Computed values

formula	symmetry	case	method	remark	result
ZrO2 with the monoclinic P21/c structure, Tb acceptors on 6.25% of the cation sublattice, O-site vacancies (1.56%) providing charge compensation	-	zero pressure, one Zr30Tb2O63 SQS	DFT (LDA)	not checked against measurements	mean optical permittivity 5.20
Gd- and Nb-codoped o-ZrO2 (Pca2₁), Gd at 6.25% and Nb at 6.25% of the cation sublattice	-	zero pressure, one Zr28Gd2Nb2O64 SQS	DFT-HSE06	not checked against measurements	mean optical permittivity 4.72
monoclinic CuAl	C2/m	Si_Al defect, Al sublattice 2d, lattice parameter β = 125°	RPBE + defect scattering theory	not checked against measurements	residual resistivity in the dilute limit (averaged over directions) 2.17 μΩ cm per at.%
InGaZnO4	P2/m	Al on Ga's site next to interstitial O, Ga and Zn ordered in rows, charge +1, C1 but nearly Cs symmetry, local vibrational mode: the highest of 3, mainly a stretch of O-O	HSE06 at r2SCAN's lattice	its lab check passed, but had no case like this	harmonic wavenumber 1318 cm-1
cubic Nb	Im-3m	freestanding nanowire (growth direction [100], diameter 1.52 nm), 33 atoms/cell, 300 K, I ∥ wire axis	RPBE on rescaled r2SCAN geometries	not checked against measurements; functionals differ widely on its moments; its moments gain little, and may vanish with more k-points; the k-mesh may miscount a channel	ballistic conductance 23.9 G₀; ballistic conductance per cross-sectional area 1.01 ×10¹⁵ S/m²; ratio to the bulk's ballistic conductance per area 0.532; ratio to the bulk's conductivity (at the same constant relaxation time) 0.339
F-doped silicon oxide (SiOF) with 7 at.% F (amorphous Si36F8O68 model)	-	reaction Si-O + HCl → Si-Cl + H-O of one molecule with one Si-O bond, local geometry of one site selected for a low transition state: Si–O 1.63 Å, Si–O–Si 132°, 4 O nearest neighbours at the attacked Si, 2 Si at the leaving O	r2SCAN+rVV10	barely checked against measurements; the glass is a bond-switching model; probably about 0.2 eV too low, to judge by coupled cluster on molecules; the highest of 2 saddles	transition-state energy (relative to the free gas and the empty glass) 0.82 eV; activation barrier (from the molecule's lowest state beside the bond) 1.30 eV
Ba_Mo defect in a free-standing 2H-MoS2 monolayer	-	-	r2SCAN+rVV10	the same atoms are lower as another defect; not checked against measurements	formation energy when neutral (from bcc Ba and bcc Mo) 5.36 eV
perovskite SrTiO3 supercell of 8 formula units with 2 Ti replaced by Ta and 1 Sr removed	-	stress-free P2 cell, most stable ordering found, pseudocubic frame with a ≤ b ≤ c	DFT-PBEsol	not checked against measurements	lattice constant a 3.884 Å; lattice constant b 3.891 Å; lattice constant c 3.949 Å; volume per formula unit 59.67 Å³; mean bond angle at the anions that join octahedra 169.3 degrees; largest deviation of a cell angle from 90° 0.1 degrees
tetragonal Ta4N3	I4/mmm	vacancy-mediated migration of Ni, ordered alloy, substitutional on the Ta site, paired with a Ta vacancy	DFT-r2SCAN	not checked against measurements; activation energies built on it missed their lab check	migration barrier (within the (001) plane) 4.43 eV; upper bound on the migration barrier (in all three dimensions) 4.48 eV; top of the highest hop in which the guest moves (above the lowest guest-vacancy pair) 1.17 eV
monoclinic HfZrO4	Pc	N_O–V_O pair, polar orthorhombic phase, Hf and Zr in alternate (001) planes, charge +3, on the O site with 2 Hf at 2.04 to 2.14 Å and 1 Zr at 2.17 Å and the O site with 2 Zr at 2.03 to 2.16 Å and 1 Hf at 2.13 Å, atom: N with 1 O at 1.51 Å, 2 Hf at 2.17 to 2.34 Å and 1 Zr at 2.19 Å, part of the defect	PBEsol ΔSCF on r2SCAN geometries	such values missed their lab check	core-level N 1s binding-energy shift (relative to N on O's site at charge -1) 3.27 eV
the reaction BHN(CH3)2* → BN(CH3)2* + H* on W(110)	-	-	rev-vdW-DF2	not checked against measurements	reaction energy (each species adsorbed separately) -0.10 eV
Cl–Pd pair (neutral atoms, isolated)	-	lowest electronic state found, relative to the separated-atom limit	scalar-relativistic ωB97M-V	not checked against measurements	interaction energy (1.2 Å apart) 41.74 eV; interaction energy (1.3 Å apart) 26.04 eV; interaction energy (1.4 Å apart) 15.82 eV; interaction energy (1.5 Å apart) 9.070 eV; interaction energy (1.6 Å apart) 4.625 eV; interaction energy (1.8 Å apart) -0.292 eV
amorphous In-Ga-Zn oxide (In:Ga:Zn = 1:3:6)	-	O atom (bonded to 3 Ga; 3.19 Å from the defect) at interstitial H (charge -1; as H on metal; nearest metals Ga at 1.6 Å, Zn at 1.9 Å, Ga at 2.5 Å, Zn at 3.2 Å and Zn at 3.5 Å)	DFT-r2SCAN	not checked against measurements; a learned potential made the glass; usually not the lowest form at this charge; without the cell's charged background, about 0.2 eV higher per unit of positive charge; with the core hole its sign may differ	initial-state O 1s binding-energy shift (relative to its element's mean in the defect-free film) -0.29 eV; initial-state O 1s binding-energy shift (relative to the same atom without the defect) -0.06 eV
acid dissociation equilibrium [CeF(H2O)7]³⁺ ⇌ [CeF(OH)(H2O)6]²⁺ + H⁺ in water	-	-	r2SCAN-D4/SMD//B3LYP-D4 with no outer waters and a literature proton hydration energy	the same calculation in ωB97M-V/SMD missed its lab check; the method's mean absolute error on like measurements is 4.0 log units	pKa at 25 °C -6.0
non-crystalline SiO2 with 4.1 surface OH groups per square nanometer	-	reaction O-H* + Hf(NMe2)4 → O-Hf(NMe2)3* + HNMe2 (Hf(NMe2)4 = tetrakis(dimethylamido)hafnium) at a full inhibitor layer of butyl(dimethylamino)dimethylsilane (bound by SiMe2(nBu)(NMe2) + H* → SiC6H15* + C2H7N; 2.1 per nm²), 1.45 nm² of surface per supercell	HSE06-D3(BJ)//r2SCAN+rVV10	not checked against measurements; from a constrained structure, not a true saddle; one patch of a glass that a learned potential made; the slab has a lower form; the true top may be higher	transition-state energy (relative to the separated reactants) 0.22 eV; activation barrier (from the adsorbed state) 1.13 eV
Ru(0001)-(2×2) with 0.25 ML of O in hcp sites	-	F atom (in F3S; bonded to S; one of 3 alike) of reacted SF4 (split into F3S (on Ru) and F (on Ru)), surface coverage 0.99 nm⁻²	r2SCAN+rVV10	other products may be lower	bond length F-S 1.59 Å; height above the adsorbate-free surface's top heavy atom 1.9 Å
amorphous In-Ga-Zn oxide (In:Ga:Zn = 5:1:6)	-	In atom (neighbours O at 2.11, 2.14, 2.16, 2.20, 2.26 and 2.28 Å; nearest metal Zn at 2.90 Å; 5.02 Å from the defect) at an O vacancy (charge +1; the missing O was bonded to 1 In, 1 Ga and 1 Zn; nearest metals Zn at 1.7 Å, Ga at 1.9 Å, In at 2.7 Å, Zn at 3.3 Å and Zn at 3.3 Å)	DFT-r2SCAN	a learned potential made the glass; it may ionize in a larger cell; this form is never the stable one in HSE06	net s spin on the atom (in its PAW sphere) 0.003 electrons; net p spin on the atom (in its PAW sphere) 0.003 electrons; net d spin on the atom (in its PAW sphere) 0.002 electrons
Ta3I7	Cmce	-	r2SCAN+rVV10//rev-vdW-DF2	not checked against measurements	harmonic enthalpy of formation at 298 K (from solid Ta and I2 gas at 1 bar) -0.816 eV/atom
hexagonal ZnO (P63mc) with Cd substituting for 2.78% of the Zn atoms (1.2×10²¹ cm⁻³)	-	periodic dopants in charge state q = 0, undoped lattice parameters from r2SCAN, w/o SOC	HSE06 on r2SCAN geometries	not checked against measurements	shift of the valence band edge on doping (aligned at the host's cores) 0.022 eV; spectral weight kept by the valence band edge 97 %; share of the valence band edge on Cd 1.0 %; shift of the conduction band edge on doping (aligned at the host's cores) -0.036 eV; spectral weight kept by the conduction band edge 100 %; share of the conduction band edge on Cd 3.3 %
clean Cu(111)	-	C atom (bonded to F, and to 3 Cu of the surface) of intact adsorbed CF, surface coverage 1.14 nm⁻²	PBEsol ΔSCF on r2SCAN+rVV10 geometries	its lab check passed, but had no case like this	core-level C 1s binding energy (from the Fermi level, calibrated to one measured line) 284.90 eV
hydroxylated monoclinic HfO2(-111) surface (2.3 terminal OH/nm², 2.3 bridging OH/nm²)	-	C atom (in C8H21HfN2O; bonded to 2 H, N and C; one of 4 alike) of the adsorbed product of the step O-Hf(NEt2)3* + H2O → O-Hf(NEt2)2(OH)* + HNEt2 (earlier: Hf(NEt2)4 binds at O-H and loses NEt2 as HNEt2), surface coverage 0.76 nm⁻²	r2SCAN+rVV10	the product may have lower forms	bond length C-H 1.10 Å; bond length C-N 1.45 Å; bond length C-C 1.52 Å; height above the adsorbate-free surface's top heavy atom 3.7 Å
HBr adsorbed on the Mo(110) surface precovered with 8.0 × 10^14 N atoms/cm²	-	slab area 1.12 × 10⁻¹⁴ cm² per cell	r2SCAN+rVV10//rev-vdW-DF2	the same calculation in rev-vdW-DF2 missed its lab check on clean surfaces	adsorption energy (negative if bound) -0.36 eV
gas-phase reaction Zr(nPr)(OMe)3 → Zr(OMe)3 + nPr	-	-	ωB97M(2)//PBE0-D3(BJ)	not checked against measurements	bond dissociation enthalpy at 298 K 278.1 kJ/mol
O–Mg pair (neutral atoms, isolated)	-	lowest state identified, atoms colliding head-on, vs. initial relative kinetic energy	scalar-relativistic PBE0	not checked against measurements	distance of closest approach (at 1000 eV) 0.3027 Å; distance of closest approach (at 3000 eV) 0.1723 Å
rutile (TiO2)	-	Na_i defect, at the chemical-potential limit giving the lowest formation energy, Δμ(Na) = -1.44 eV (elemental reference)	r2SCAN with HSE06 band edges + a polaron self-interaction correction	a lower state may be missing; not checked against measurements	formation energy with Fermi level at valence band top (charge 0) 2.75 eV
cubic Pt	Fm-3m	freestanding nanowire (growth direction [111], diameter 0.58 nm), 12 atoms/cell, 300 K, I ∥ wire axis	DFT-PBEsol	not checked against measurements; its moments gain little, and may vanish with more k-points	ballistic conductance (Fermi level shifted by -0.2 eV) 5.31 G₀; ballistic conductance (Fermi level shifted by -0.1 eV) 5.37 G₀; ballistic conductance (Fermi level shifted by +0.1 eV) 4.53 G₀; ballistic conductance (Fermi level shifted by +0.2 eV) 4.73 G₀
amorphous Si2N2O slab bearing NH2 (1.7 nm⁻²), OH (3.4 nm⁻²) and NH (3.4 nm⁻²)	-	reaction O-H* + AsH3 → O-AsH2* + H2, 1.18 nm² periodic slab, gas held at 10 Pa	transition-state theory on optB88-vdW//r2SCAN+rVV10	r2SCAN+rVV10 missed its lab check on sticking probabilities; its edge-sharing tetrahedra may be unusually reactive; one patch of a glass that a learned potential made; the slab has a lower form; with estimated vibrations	log10 of the rate constant of the reaction from the adsorbed state in s⁻¹ (250 °C) -10.4
Si44N62H26 model of a-SiN:H with 20% hydrogen content	-	reaction Si-N + NH3 → Si-NH2 + H-N of one molecule with one Si-N bond, lowest of all such bonds tested	r2SCAN+rVV10	this method missed its lab check on reaction energies; the glass is a bond-switching model; includes a lasting rearrangement of the glass	reaction energy (from the free gas and the empty glass, negative if favourable) -1.04 eV
second transition state in the aqueous cleavage of the Si-N bond of Si(OH)2-NH in the ring Si(OH)2NH(SiH2NH)2 (a cluster model of silicon nitride) by F⁻	-	3 further explicit waters, etchant at 1 mol/L, associative path; at this point: H transfer	B3LYP-D4/C-PCM	-	Si-N distance (bond to the leaving group) 1.929 Å; magnitude of the imaginary frequency 1031 cm-1
4H-SiC	P6_3mc	Cl_C defect, 4H polytype, charge +2, spin 1/2, on the hexagonal site of C, about Cs symmetry, nucleus: Si with 4 C at 1.88 to 1.90 Å and 1 Si at 2.62 Å, 2.62 Å from the atom with the most spin, mean of 2 alike	DD-PBE0 on HSE06 geometries	-	net spin on the atom (in its Voronoi cell) 0.049 electrons
wurtzite AlN with La on 25% of the cation sites, with the dopants filling whole columns along c	-	stress-free, Al36La12N48 cell	DFT-PBEsol	not checked against measurements	lattice constant a 3.309 Å; lattice constant c 5.264 Å
N occupying the oxygen site in amorphous 4:2:3 In-Ga-Zn oxide	-	O site coordinated by one Ga (1.82 Å), two Zn (1.97, 2.02 Å) and one In (2.26 Å) in the pristine host	DFT-HSE06	a learned potential made the glass; not checked against measurements, and a related check on crystals missed; a single hole may be bound too weakly; one site in one model	effective correlation energy U -0.19 eV